First-principles data

When monoclinic IrCo4 (C2/m, monoclinic) is calculated with PBEsol+DMFT, the largest long-lived d-shell local moment in the paramagnetic state is 0.631 μB, the max. instantaneous d moment is 1.589 μB and the quasi-particle mass in units of the bare band mass is 1.889.